## α-cristobalite SiO2(101) with 4.9 single silanols per nm², reaction O-Ge(OEt)3* + Te(SiMe3)2 → O-Ge(OEt)2(Te(SiMe3))* + SiMe3(OEt) (ligand swap with a co-reactant; following O-H* + Ge(OEt)4 → O-Ge(OEt)3* + EtOH; the grafted Ge is bonded to one O of the surface), 1.63 nm² cell
r²SCAN+rVV10 results
remark: so low a frequency is only rough
lower bound on the transition state's imaginary frequency: 92 cm-1

## Si(001)-(2×1) reconstructed surface with no other adsorbates, reaction AlCl2* → AlCl* + Cl* (decomposition of an adsorbed fragment; the group's Cl moves to a surface Si atom that is three or more bonds from its site) at neighbouring atoms of two dimers in one row (Si-AlCl2 and Si-Cl), 2.36 nm² cell
r²SCAN+rVV10 results
remark: the surface rearranged as it relaxed; so low a frequency is only rough
lower bound on the transition state's imaginary frequency: 67 cm-1

## Ge(110):H (1 H per top Ge), etch step (*Ge)GeF3 → *GeF + GeF2(g) (GeF2 leaving; once the site has reacted with 2 HF), 1.36 nm² cell
r²SCAN+rVV10 results
remark: so low a frequency is only rough
lower bound on the transition state's imaginary frequency: 145 cm-1

## fluorinated wurtzite ZnO(10-10), with 11.9 F per nm², etch step *ZnF + *O + HF(g) + HF(g) → *ZnF-F + *O-H + HF(g), where F is shared with Zn and Zn (HF splitting its H-F bond over ZnF and O, with a second HF as the proton's relay), at a site with one Zn that starts bonded to O at 1.88, O at 1.93, O at 1.99 and F at 2.05 Å, 1.34 nm² cell
r²SCAN+rVV10 results
remark: the saddle covers only a later part of the step; the saddle may be that of another motion; the surface is metastable, as it has a lower form; so low a frequency is only rough
lower bound on the transition state's imaginary frequency: 22 cm-1

## GaN(10-10) facet whose top Ga atoms each carry one NH2 and whose top N atoms each carry one H, etch step *Ga + *NH + HF(g) + H2O(g) → *Ga-F + *NH-H + H2O(g) (HF splitting its H-F bond over Ga and NH, with H2O as the proton's relay), 0.99 nm² cell
r²SCAN+rVV10 results
remark: so low a frequency is only rough
lower bound on the transition state's imaginary frequency: 53 cm-1

## diamond(100)-(2×1), with one H on each dimer atom, etch step (*C)2(*CH)CH + HF(g) + HF(g) → (*C)2(*CH)CF + HF(g) + H2(g) (HF replacing H, with a second HF as the proton's relay), 1.01 nm² cell
r²SCAN+rVV10 results
remark: the saddle may be that of another motion; so low a frequency is only rough
lower bound on the transition state's imaginary frequency: 163 cm-1

## hydroxylated β-Ga2O3(010), with 5.8 terminal OH and 5.8 bridging OH per nm², etch step *Ga + *OH + HF(g) + H2O(g) → *Ga-F + H2O(g) + H2O(g) (HF turning OH into H2O, with H2O as the proton's relay), 1.37 nm² cell
r²SCAN+rVV10 results
remark: the saddle covers only a later part of the step
lower bound on the transition state's imaginary frequency: 290 cm-1

## monoclinic HfO2(-111) hydroxylated to 2.3 terminal OH/nm² and 2.3 bridging OH/nm², with 2.3 H2O/nm², reaction O-H* + MoO2Cl2 → O-MoO2Cl* + HCl (first ligand exchange), 1.31 nm² cell
r²SCAN+rVV10 results
remark: other bonds change too; the saddle covers only part of the step; so low a frequency is only rough
lower bound on the transition state's imaginary frequency: 75 cm-1

## AlAs(110) (clean surface), reaction As(CH3)3(g) → As(CH3)2* + CH3* (dissociative adsorption; As(CH3)2 goes to the As atom and CH3 to the Al atom) at two bonded surface atoms (bare Al and bare As), 1.36 nm² cell
r²SCAN+rVV10 results
remark: so low a frequency is only rough
lower bound on the transition state's imaginary frequency: 98 cm-1

## clean m-WO3(001), etch step COF2(g) → COF (on 1 O) + F (on 1 W) (COF2 breaking its C-F bond), 1.08 nm² cell
r²SCAN+rVV10 results
lower bound on the transition state's imaginary frequency: 370 cm-1

## Si0.5Ge0.5(100)-(2×1):H (one H per dimer atom), etch step (*Ge)2(*SiH)Ge• + IF5(g) → (*Ge)2(*SiH)GeF + IF4(g) (the dangling bond taking F from IF5), 1.22 nm² cell
r²SCAN+rVV10 results
remark: one random arrangement of the alloy; so low a frequency is only rough
lower bound on the transition state's imaginary frequency: 169 cm-1

## amorphous Si2N2O terminated with 1.7 NH2, 3.4 OH and 3.4 NH groups per nm², etch step (*N)(*O)2SiF + HF(g) + HF(g) → (*N)(*O)SiF2 + *OH + HF(g) (HF breaking the Si-O back bond, with a second HF as the proton's relay), at the Si that starts bonded to F at 1.59, O at 1.62, O at 1.62 and N at 1.70 Å, whose 1.62 Å bond breaks, 1.18 nm² cell
r²SCAN+rVV10 results
remark: one patch of a glass that a learned potential made; one site of one small amorphous model; the surface is metastable, as it has a lower form; so low a frequency is only rough
lower bound on the transition state's imaginary frequency: 169 cm-1